Calculated properties

ω-titanium, (0001) surface plane, 9.3 Å film by DFT-LDA => electronic density of states near the Fermi level (within about 0.2 eV) 1.115 states/eV per atom
gamma''-Ni₃Nb (I4/mmm) by DFT (PBEsol) => electronic density of states near the Fermi level (within about 0.2 eV) 0.439 states/eV per atom, average vF 3.898 10⁵ m/s
Nb2W2MoS10 (Cm), sheet, 2 layers by r²SCAN+D3(BJ) => electronic density of states near the Fermi level (within about 0.2 eV) 0.329 states/eV per atom
orthorhombic MnFePdNi (Pmm2), (1 1 0) surface plane, 4.3 Å film by DFT-LDA => electronic density of states near the Fermi level (within about 0.2 eV) 0.943 states/eV per atom, electron spin polarization in an energy window around EF -58.06 %, highest spin moment of any atom 3.768 μ_B